Simulation summary

Formula & Symmetry & Case & Method & Remark & Voronoi spin population of the atom [electrons] \\
\hline
o-HfO2 & Pca2_1, #29 & carbon replacing oxygen next to the oxygen vacancy, charge +1, spin 1/2, on the O site with 4 Hf at a mean 2.18 Å and the O site with 4 Hf at a mean 2.18 Å, about C1 symmetry, nucleus: Hf with 5 O at 2.04 to 2.20 Å and 1 C at 2.18 Å, 2.18 Å from the atom with the most spin & DD-PBE0 on HSE06 geometries & this charge is never the stable one; the electron may be partly the host's own & 0.008 \\